Calculated properties

Q: What does rev-vdW-DF2 give for monoclinic Li$_6$Sr$_4$TaNbN$_8$ (space group #5) (remark: doubtful: it includes the strain energy of another functional's geometry)?
A: The formation energy from the elements is -1.04 eV/atom.

Task: estimate the PET-OMat-S (machine-learned potential) result for tetragonal Ru$_2$MoNiAl$_4$ (space group #99).
Answer: formation energy from the elements -0.49 eV/atom

Q: What does RPA@r2SCAN give for AuZn2Ga (space group P4/mmm)?
A: The formation energy from the elements is -0.11 eV/atom.

Q: What does r2SCAN give for tetragonal Ti$_5$In$_2$Sn (space group #139)?
A: The formation energy from the elements is -0.30 eV/atom.

Q: What does r2SCAN+D3(BJ) give for trigonal TiPt$_2$S$_3$Se$_3$ (space group #156)?
A: The formation energy from the elements is -0.78 eV/atom.

Q: What does vdW-DF3-opt2 give for trigonal ZrNb$_2$WS$_8$ (space group #156)?
A: The formation energy from the elements is -1.20 eV/atom.

Q: What does PBEsol give for Zn8SeTe7 (space group Pmm2)?
A: The formation energy from the elements is -0.43 eV/atom.

Q: What does r2SCAN+SOC give for orthorhombic TiNbGe$_2$Si$_2$ (space group #22)?
A: The formation energy from the elements is -0.42 eV/atom.

Q: What does MS-PBEl give for orthorhombic HfTa$_3$V$_4$ (space group #65) (remark: doubtful: it includes the strain energy of another functional's geometry)?
A: The formation energy from the elements is 0.07 eV/atom.

Task: estimate the RPA@r2SCAN result for TaO (space group P4/nmm).
Answer: formation energy from the elements -1.79 eV/atom

Q: What does optB88-vdW give for rhombohedral La$_8$P$_3$NS$_3$ (space group #166) (remark: doubtful: it includes the strain energy of another functional's geometry)?
A: The formation energy from the elements is -1.82 eV/atom.

Task: estimate the AM05 result for Ta2Pd3Pt3 (space group Pmmm) (remark: doubtful: it includes the strain energy of another functional's geometry).
Answer: formation energy from the elements -0.63 eV/atom

Q: What does HSE06 give for CaPd3B (space group Pm-3m)?
A: The formation energy from the elements is -0.66 eV/atom.

Task: estimate the SCAN+rVV10 result for Cd7Se6Te (space group R3m) (remark: doubtful: it includes the strain energy of another functional's geometry).
Answer: formation energy from the elements -0.62 eV/atom

Q: What does PBEsol give for tetragonal Ba$_2$Ni$_4$Zn$_3$Ga (space group #115)?
A: The formation energy from the elements is -0.12 eV/atom.

Task: estimate the r2SCAN result for cubic CsPbBr3 (space group Pm-3m) (remark: doubtful: it includes the strain energy of another functional's geometry).
Answer: formation energy from the elements -1.61 eV/atom